Computed values

The Au_Nb defect in Nb4N3 in #139 (the lowest of the inequivalent sites, rich limits set by the pure elements or spontaneous vacancies, ignoring other compounds) was studied in RPBE on r²SCAN geometries (remark: not checked against measurements), where its dissolution energy of Au from bulk Au (Nb-rich) equals 3.39 eV and its dissolution energy of Au from bulk Au (N-rich) equals 2.02 eV.